At the HSE (25% exact exchange in Si, 33% in Ge) level, Ga-doped SiGe (12% Ge, [Ga] = 10^20 cm⁻³) grown at 600 °C shows an acceptor ionization energy of 0.0464 eV.
At the HSE06 with PBEsol spin-orbit shift level, GaSe:Cd ([Cd] = 10^17.23 cm⁻³, growth temperature 700 °C, anion share 1) shows an acceptor ionization energy of 0.256 eV.
According to VASP (PBEsol with hybrid band edges), GeO2, doped with 10^15.1 cm⁻³ Al, grown at 1100 °C with anion share 0.9 and 10^0 bar of hydrogen, annealed at 1100 °C (remark: hydrogen from H2 or its compound with the anion, whichever gives it the lower chemical potential) has an acceptor ionization energy of 0.313 eV.
At the VASP (PBEsol) level, ZnO doped to 10^15 cm⁻³ with lithium and grown at 700 °C in 10^0 bar of hydrogen with the anion chemical potential a fraction 0.8 of the way from the anion-poor to the anion-rich limit (remark: hydrogen from H2 or its compound with the anion, whichever gives it the lower chemical potential) shows an acceptor ionization energy of 0.234 eV.
According to HSE (25% exact exchange in Si, 33% in Ge), Si, doped with 10^20 cm⁻³ Ga, grown at 1200 °C has an acceptor ionization energy of 0.0513 eV.
At the HSE (33% exchange) with PBEsol spin-orbit shift level, ZnTe, doped with 10^18.15 cm⁻³ P, grown at 750 °C with anion share 0.42 shows an acceptor ionization energy of 0.0447 eV.
According to VASP (PBEsol with hybrid band edges), AlN, doped with 10^16 cm⁻³ Mg, grown at 1400 °C with anion share 0.77 and 10^−6.5 bar of hydrogen (remark: hydrogen from H2 or its compound with the anion, whichever gives it the lower chemical potential) has an acceptor ionization energy of 1.22 eV.
At the VASP (PBEsol with hybrid band edges) level, cubic GaN, doped with 10^16.4 cm⁻³ Zn, grown at 1400 °C with anion share 1 shows an acceptor ionization energy of 0.370 eV.
According to HSE06 with charged-cell correction, WSe2, doped with 10^20.7 cm⁻³ Nb, grown at 1100 °C with anion share 0.5 has an acceptor ionization energy of 0.139 eV.
At the VASP (PBEsol with hybrid band edges) level, cubic GaN, doped with 10^15.2 cm⁻³ Mg, grown at 960 °C with anion share 1 and 10^−1 bar of hydrogen, annealed at 800 °C (remark: hydrogen from H2 or its compound with the anion, whichever gives it the lower chemical potential) shows an acceptor ionization energy of 0.127 eV.
According to VASP (PBEsol with hybrid band edges), calcium-doped CuScO2 with a dopant concentration of 10^20.7 cm⁻³, annealed at 400 °C after growth at 1100 °C, an anion share of 1, a copper share of 0.5 and a hydrogen partial pressure of 10^0 bar (remark: hydrogen from H2 or its compound with the anion, whichever gives it the lower chemical potential) has an acceptor ionization energy of 0.256 eV.
According to HSE (33% exact exchange) with charged-cell correction, ZnO doped to 10^15 cm⁻³ with silver, grown at 500 °C in 10^−1 bar of hydrogen with the anion chemical potential a fraction 1 of the way from the anion-poor to the anion-rich limit, and subsequently annealed at 500 °C (remark: hydrogen from H2 or its compound with the anion, whichever gives it the lower chemical potential) has an acceptor ionization energy of 1.46 eV.